According to r2SCAN meta-GGA, cubic Cu3AsS4 (P-43m) has an E_form of -0.28 eV/atom. In experiments on Cu3AsS4 (enargite, Pmn21), the formation enthalpy is -179 kJ/mol (298.15 K).